hydroxylated monoclinic HfO2(-111) with 2.3 terminal OH, 2.3 bridging OH and 2.3 H2O per nm², with PH3 adsorbed, molecular adsorption, coverage 0.76 nm⁻² | r2SCAN+rVV10 | shortest P(adsorbate)-Hf(surface) bond length 2.87 Å | largest Δr(P–H) upon adsorption -0.010 Å